Calculated properties

optB88-vdW//r2SCAN+rVV10 gives H2 adsorbed on amorphous HfO₂ at an OH density of 6.7 per nm² with adsorbed Mo(cht)(CO)₂*, formed by loss of CO from Mo(cht)(CO)₃ (surface cell area 1.19 nm²) (remark: not checked against measurements; one patch of a glass that a learned potential made; the precursor's own reaction is doubtful; the reference surface relaxed to a lower form) a molecular E_ads, negative for exothermic adsorption of -0.13 eV.

optB88-vdW//r2SCAN+rVV10 gives Mo(CO)6 adsorbed on a full inhibitor layer of 3-hexyne (bound by hexyne → C6H9* + ½ H2; 2.8 per nm²), less one molecule per cell, on TiN(100) (clean surface) (surface cell area 1.78 nm²) (remark: not checked against measurements) a molecular E_ads, negative for exothermic adsorption of -0.84 eV.

r2SCAN+rVV10 predicts that bis(ethylcyclopentadienyl)ruthenium adsorbed on a full inhibitor layer of aniline (bound by aniline → C6H6N* + ½ H2; 3.5 per nm²), less one molecule per cell, on (2×1)-O/W(110) with 1/2 ML of O at 3-fold sites (surface cell area 1.70 nm²) (remark: not checked against measurements) has a molecular E_ads, negative for exothermic adsorption of -1.20 eV.

r2SCAN+rVV10 gives bis(ethylcyclopentadienyl)ruthenium adsorbed on a full inhibitor layer of butylphosphonic acid (bound by BuPO3H2 + OH* → PC4H10O3* + H2O; 3.4 per nm²), less one molecule per cell, on Mo native oxide, modeled as a-MoO₃ with 4.1 OH/nm² (surface cell area 1.46 nm²) (remark: not checked against measurements; may be too low, as electrons probably enter the slab's coarsely sampled conduction band; one patch of a glass that a learned potential made; the reference layer relaxed to a lower form) a molecular E_ads, negative for exothermic adsorption of -1.07 eV.

RPBE//r2SCAN+rVV10 predicts that trimethoxy(propyl)silane adsorbed on clean cobalt (0001) surface (surface cell area 1.47 nm²) (remark: not checked against measurements) has a molecular E_ads, negative for exothermic adsorption of 0.66 eV.

r2SCAN+rVV10 gives MoCl5 adsorbed on a full inhibitor layer of aniline (bound by aniline + OH* → C6H6N* + H2O; 3.6 per nm²), less one molecule per cell, on wurtzite CoO(0001) with 5.7 bridging OH per nm² (a model of native cobalt oxide) (surface cell area 1.40 nm²) (remark: not checked against measurements; includes a rearrangement of the surface; the reference layer relaxed to a lower form) a molecular E_ads, negative for exothermic adsorption of -2.42 eV.

r2SCAN+rVV10 gives tetrakis(dimethylamido)zirconium adsorbed on a full inhibitor layer of acetylacetone (enol) (bound by Hacac + OH* → C5H7O2* + H2O; 3.0 per nm²) on hydroxylated monoclinic ZrO2(-111), with 4.5 bridging OH per nm² (1.33 nm² cell) (remark: not checked against measurements) a molecular E_ads, negative for exothermic adsorption of -0.67 eV.

RPBE//r2SCAN+rVV10 predicts that H2O adsorbed on a full inhibitor layer of 1-hexyne (bound by BuCCH → C6H9* + ½ H2; 6.3 per nm²) on clean ruthenium (0001) surface (surface cell area 1.57 nm²) (remark: r2SCAN+rVV10 missed its lab check on layers' densities and losses) has a molecular E_ads, negative for exothermic adsorption of 0.11 eV.

rev-vdW-DF2//r2SCAN+rVV10 gives tricarbonyl(trimethylenemethane)ruthenium adsorbed on a full inhibitor layer of phenylphosphonic acid (bound by PhPO3H2 + OH* → PC6H6O3* + H2O; 3.4 per nm²), less one molecule per cell, on amorphous SiO2 with 4.1 OH per nm² (1.45 nm² cell) (remark: not checked against measurements; one patch of a glass that a learned potential made; the slab has a lower form) a molecular E_ads, negative for exothermic adsorption of -0.74 eV.

rev-vdW-DF2//r2SCAN+rVV10 gives MoO2Cl2 adsorbed on a full inhibitor layer of octylphosphonic acid (bound by OctPO3H2 → PC8H18O3* + ½ H2; 5.9 per nm²), less one molecule per cell, on clean molybdenum (110) surface (surface cell area 1.54 nm²) (remark: not checked against measurements; it binds more strongly between the inhibitors; the reference layer relaxed to a lower form) a molecular E_ads, negative for exothermic adsorption of -0.76 eV.

HSE06-D3(BJ)//r2SCAN+rVV10 gives tetrakis(ethylmethylamido)hafnium adsorbed on a-Si₃N₄ with 4.3 F/nm² and 4.3 NH/nm² (surface cell area 1.16 nm²) (remark: not checked against measurements; crowded by its periodic images; one patch of a glass that a learned potential made; the slab has a lower form) a molecular E_ads, negative for exothermic adsorption of -1.48 eV.

optB88-vdW//r2SCAN+rVV10 predicts that B2H6 adsorbed on Si₀.₅Ge₀.₅(100)-2×1 surface with one hydrogen atom bonded to each end of every dimer (surface cell area 1.22 nm²) (remark: not checked against measurements; one random arrangement of the alloy) has a molecular E_ads, negative for exothermic adsorption of -0.28 eV.

r2SCAN+rVV10 gives RuO4 adsorbed on a full inhibitor layer of 1-octanethiol (bound by OctSH → C8H17S* + ½ H2; 6.1 per nm²), less one molecule per cell, on bare Cu(111) (1.48 nm² cell) (remark: not checked against measurements) a molecular E_ads, negative for exothermic adsorption of -3.18 eV.

HSE06-D3(BJ)//r2SCAN+rVV10 gives MoO2Cl2 adsorbed on a full inhibitor layer of (dimethylamino)dimethyl(octyl)silane (bound by SiMe2(nOct)(NMe2) + H* → SiC10H23* + C2H7N; 2.7 per nm²) on a-Al₂O₃ slab with 7.2 surface OH per nm² (surface cell area 1.11 nm²) (remark: not checked against measurements; one patch of a glass that a learned potential made; the slab has a lower form) a molecular E_ads, negative for exothermic adsorption of -0.76 eV.

RPBE//r2SCAN+rVV10 predicts that H2 adsorbed on a full inhibitor layer of acetic acid (bound by AcOH + OH* → C2H3O2* + H2O; 3.8 per nm²) on Ru(0001) surface covered by disordered RuO₂ with 3.8 OH/nm² (Ru native-oxide model) (surface cell area 1.57 nm²) (remark: r2SCAN+rVV10 missed its lab check on layers' densities and losses; its electronic state is in doubt; one patch of a glass that a learned potential made) has a molecular E_ads, negative for exothermic adsorption of 0.28 eV.

rev-vdW-DF2//r2SCAN+rVV10 predicts that H2 adsorbed on AlN(0001), with NH2 on three in four of the top Al atoms and NH3 on the rest, carrying the product of Mo(cht)(CO)3 → Mo(cht)(CO)2* + CO (surface cell area 1.00 nm²) (remark: not checked against measurements; the polar slab has an unscreened field) has a molecular E_ads, negative for exothermic adsorption of -0.09 eV.